Task: estimate the r2SCAN result for BiAu6NaCs2 (space group Fm-3m, #225).
Answer: net magnetization 0.00 μB per atom

Q: What does r2SCAN give for NaBiMgIrO6 (space group R3)?
A: The net magnetization is 0.00 μB per atom.

Task: estimate the r2SCAN result for NaCl-type neptunium monoxide.
Answer: net magnetization 0.00 μB per atom

Q: What does r2SCAN give for BiTeI (space group P3m1)?
A: The net magnetization is 0.00 μB per atom.